| Compound | Symmetry | System | Functional | Result |
|---|---|---|---|---|
| SnPtRuSc | I-4m2, no. 119 | (1 0 0) facet, 6.4 Å thick film | r2SCAN+SOC | mean density of states in a window of roughly ±0.2 eV centred on EF 0.708 states/eV per atom |
| ScMo2Al4 | I4/mmm | (101) surface, 8.2 Å film | DFT-PBEsol | mean density of states in a window of roughly ±0.2 eV centred on EF 0.647 states/eV per atom |
| Ga2ZnMn5 | I4/mmm, no. 139 | - | DFT (r2SCAN) | mean density of states in a window of roughly ±0.2 eV centred on EF 0.641 states/eV per atom; degree of spin polarisation around EF -51.39 %; maximum spin magnetic moment on a single atom 3.680 μ_B |
| ScBa2O4 | I4/mmm, no. 139 | (1 0 0) facet, 10.3 Å thick film | hybrid DFT (HSE06) | mean density of states in a window of roughly ±0.2 eV centred on EF 0.669 states/eV per atom |
| MnSn | P6/mmm | - | optB86b-vdW | mean density of states in a window of roughly ±0.2 eV centred on EF 0.547 states/eV per atom; degree of spin polarisation around EF -47.22 %; maximum spin magnetic moment on a single atom 2.346 μ_B |
| GaPd2Sr2 | Immm, no. 71 | (1 0 0) facet, 8.6 Å thick film | DFT (r2SCAN) | mean density of states in a window of roughly ±0.2 eV centred on EF 0.615 states/eV per atom |
| AgZr2Hf | P4/mmm, no. 123 | - | hybrid DFT (HSE06) | mean density of states in a window of roughly ±0.2 eV centred on EF 0.618 states/eV per atom |
| CuIr8 | I4/mmm, no. 139 | (1 1 0) facet, 17.2 Å thick film | DFT-PBEsol | mean density of states in a window of roughly ±0.2 eV centred on EF 1.210 states/eV per atom |